crystal; symmetry; system; method; remark; result
orthorhombic CoNi(001) surface; Pnma; 9.9 Å thin film; AM05; doubtful: it includes the strain energy of another functional's geometry; surface energy σ 3.2 J m⁻²
Co3Ga2SnGe; C2/c; -; HISS; -; calculated band gap E_g 0.0 eV
scandium monoarsenide; -; film, in (001) orientation,, approx. thickness 14 Å, Lu instead of the outermost Sc; WC; -; D(E) averaged from about 0.2 eV below to about 0.2 eV above E_F 0.138 states/eV per atom
trigonal Nb2Sn2S7Se; P3m1; neutral vacancy on the Nb sublattice (next to 3 S and 3 Se), 36 atoms per supercell; r2SCAN+D3(BJ); -; "mean outward relaxation of the nearest neighbours around the defect 0.201 Å; largest atomic shift in the host crystal 0.544 Å"
orthorhombic Fe2Co2Pd4As3P; Fmm2; -; MACE-MPA-0 (machine-learned potential); -; atomic volume 14 Å³ per atom
cubic W6IrCo; Pm-3; -; PBEsol+DMFT; -; "largest paramagnetic-state d-shell local moment at long times 0.464 μ_B; largest equal-time local magnetic moment of any d shell 1.565 μ_B"
tetragonal MgRh4Zn2Ge; P4/mmm; Ga-for-Zn substitution (site 2 of 2), on 1 of 8 sublattice sites; DFT (r2SCAN); -; "cell parameter a 4.249 Å; c lattice constant 6.038 Å; average nearest-neighbor distance at the 8-coordinate dopant site 2.617 Å; volumetric strain based on volume per atom 0.045 %"
monoclinic Cd6MgZnS8; Pm; -; DFT-PBEsol; -; atomic volume 24 Å³ per atom